Calculated properties

| Crystal | Space group | Method | Result |
|---|---|---|---|
| CoTeO3 | Pnma | r2SCAN+U | electron effective mass m* 13.00 mₑ |
| trigonal GaNi4Zr2Sb | P-3m1, #164 | r2SCAN | DOS at the Fermi level 0.55 per eV per atom |